Calculated properties

Q: What does GFN1-xTB (tight binding) give for SiGe7 (I-42m)?
A: The mean atomic volume is 24.0 Å^3/atom.